Simulation summary

bare (110)-oriented tungsten surface, surface W atom (bonded to 10 W, and to O and Cl of the adsorbate; 0.1 Å above the adsorbate-free surface's top heavy atom) beside intact adsorbed MoO2Cl2, areal coverage of 0.88 per square nanometer
functional: r²SCAN on r²SCAN+rVV10 geometries
remark: partly dissociated, with a bond stretched by over 18%; at best metastable, as a reacted form is lower
ground-state Bader charge of W: 0.43 e
q$_{Bader}$(W) with the core hole (hole charge included): -0.12 e